According to RPBE at r²SCAN's lattice, the C-N pair (C_{Si}–N_{C}) in 4H-carborundum (4H polytype, charge -1, Cs symmetry) has an average C–C bond length over 3 bonds to the defect C of 1.592 angstrom and an interatomic distance d_N–Si from the defect N, averaged over 3 adjacent Si atoms of 1.777 angstrom.